First-principles data

Cs$_2$HgNpCl$_6$ in Pmmn; r2SCAN+rVV10; centre of gravity of the occupied Np 5f states with respect to the top of the valence band -0.85 eV; number of electrons in occupied 3p states per Cl atom 5.4; centre of gravity of the occupied Cl 3p states with respect to the top of the valence band -2.50 eV
TlCaCdBr$_5$ in C2/c; r2SCAN+rVV10; centre of gravity of the occupied Br 4p states with respect to the top of the valence band -1.32 eV
Tl4Dy3TmS8 in R-3m; r2SCAN+rVV10; centre of gravity of the occupied S 3p states with respect to the top of the valence band -2.65 eV
LaAgSe2 in Pm; r2SCAN+rVV10; centre of gravity of the occupied Se 4p states with respect to the top of the valence band -2.55 eV
RbLuZnS$_3$ in Cmcm; r2SCAN+rVV10; centre of gravity of the occupied Zn 3d states with respect to the top of the valence band -6.25 eV; number of electrons in occupied 3p states per S atom 5.0; centre of gravity of the occupied S 3p states with respect to the top of the valence band -1.91 eV
Fe$_2$SnI$_8$ in C2/m; r2SCAN+U+rVV10; centre of gravity of the occupied I 5p states with respect to the top of the valence band -1.87 eV
KInGe$_2$Cl$_8$ in P-1; r2SCAN+rVV10; centre of gravity of the occupied Ge 4s states with respect to the top of the valence band -5.04 eV; number of electrons in occupied 4p states per Ge atom 1.6; number of electrons in occupied 3p states per Cl atom 5.4; centre of gravity of the occupied Cl 3p states with respect to the top of the valence band -1.90 eV
KCdPS$_4$ in P2$_1$/m; r2SCAN+rVV10; centre of gravity of the occupied S 3p states with respect to the top of the valence band -2.19 eV
Cs2ThBr6 in Fm-3m; r2SCAN+rVV10; centre of gravity of the occupied Br 4p states with respect to the top of the valence band -1.06 eV
Rb$_2$Pb$_3$I$_8$ in C2/m; r2SCAN+rVV10; centre of gravity of the occupied I 5p states with respect to the top of the valence band -1.18 eV
Cs$_2$SnBr$_4$Cl$_2$ in C2/m; r2SCAN+rVV10; centre of gravity of the occupied Br 4p states with respect to the top of the valence band -1.20 eV; number of electrons in occupied 3p states per Cl atom 5.5; centre of gravity of the occupied Cl 3p states with respect to the top of the valence band -1.70 eV
KSrInCl$_6$ in P-31c; r2SCAN+rVV10; centre of gravity of the occupied Cl 3p states with respect to the top of the valence band -0.92 eV
ZnAl$_4$As$_4$Se in R3m; r2SCAN; centre of gravity of the occupied As 4p states with respect to the top of the valence band -2.51 eV; number of electrons in occupied 4p states per Se atom 5.0; centre of gravity of the occupied Se 4p states with respect to the top of the valence band -3.19 eV
KTlIn$_2$Cl$_8$ in I-4; r2SCAN+rVV10; centre of gravity of the occupied In 5s states with respect to the top of the valence band -6.41 eV; number of electrons in occupied 5p states per In atom 1.3; number of electrons in occupied 3p states per Cl atom 5.5; centre of gravity of the occupied Cl 3p states with respect to the top of the valence band -1.63 eV
Tl5Br2Cl3 in C2/m; r2SCAN+rVV10; centre of gravity of the occupied Cl 3p states with respect to the top of the valence band -2.37 eV
Cs$_3$Sr$_2$PaTe$_6$ in C2/m; r2SCAN+rVV10; centre of gravity of the occupied Te 5s states with respect to the top of the valence band -9.54 eV; number of electrons in occupied 5p states per Te atom 4.9; centre of gravity of the occupied Te 5p states with respect to the top of the valence band -0.97 eV
Cu$_2$ZnSiSeS$_3$ in Cm; r2SCAN; centre of gravity of the occupied Se 4p states with respect to the top of the valence band -3.78 eV; number of electrons in occupied 3p states per S atom 4.9; centre of gravity of the occupied S 3p states with respect to the top of the valence band -4.46 eV
LiBaInSb2 in I-4m2; r2SCAN+rVV10; centre of gravity of the occupied Sb 5s states with respect to the top of the valence band -9.17 eV; number of electrons in occupied 5p states per Sb atom 4.2; centre of gravity of the occupied Sb 5p states with respect to the top of the valence band -2.36 eV
CrGeS$_3$ in P2$_1$/m; r2SCAN+rVV10; centre of gravity of the occupied S 3p states with respect to the top of the valence band -3.63 eV
CdUBr6 in C2/m; r2SCAN+rVV10; centre of gravity of the occupied Br 4p states with respect to the top of the valence band -2.61 eV
LaMg3As3 in R-3; r2SCAN+rVV10; centre of gravity of the occupied As 4p states with respect to the top of the valence band -1.80 eV
In$_3$PS$_3$ in Pmn2$_1$; r2SCAN+rVV10; centre of gravity of the occupied S 3p states with respect to the top of the valence band -2.50 eV
CdGa4As4S in R3m; r2SCAN; centre of gravity of the occupied As 4s states with respect to the top of the valence band -10.92 eV; number of electrons in occupied 4p states per As atom 3.7; centre of gravity of the occupied As 4p states with respect to the top of the valence band -2.91 eV; number of electrons in occupied 3p states per S atom 5.0; centre of gravity of the occupied S 3p states with respect to the top of the valence band -3.39 eV
Sn2SCl2 in P21/m; r2SCAN+rVV10; centre of gravity of the occupied Cl 3p states with respect to the top of the valence band -3.68 eV
Na2Ga2As3 in P21/c; r2SCAN; centre of gravity of the occupied As 4p states with respect to the top of the valence band -2.11 eV
Sb$_2$Te$_2$Se in Pnma; r2SCAN+rVV10; centre of gravity of the occupied Te 5p states with respect to the top of the valence band -2.38 eV; number of electrons in occupied 4p states per Se atom 4.5; centre of gravity of the occupied Se 4p states with respect to the top of the valence band -2.72 eV
FeSnCl$_4$ in P2$_1$/c; r2SCAN+U+rVV10; centre of gravity of the occupied Cl 3p states with respect to the top of the valence band -2.87 eV
KBaNbSe$_4$ in P2$_1$/m; r2SCAN+rVV10; centre of gravity of the occupied Se 4p states with respect to the top of the valence band -1.61 eV
K$_2$Sn$_5$Cl$_{12}$ in C2/m; r2SCAN+rVV10; centre of gravity of the occupied Cl 3p states with respect to the top of the valence band -2.96 eV
TlSrBr2Cl in Cmcm; r2SCAN+rVV10; centre of gravity of the occupied Cl 3p states with respect to the top of the valence band -1.97 eV
Li$_2$Mn$_3$PuS$_6$ in C2/m; r2SCAN; centre of gravity of the occupied S 3p states with respect to the top of the valence band -3.07 eV
Ba$_3$Bi$_6$MgSe$_{13}$ in P2$_1$/m; r2SCAN+rVV10; centre of gravity of the occupied Se 4p states with respect to the top of the valence band -2.15 eV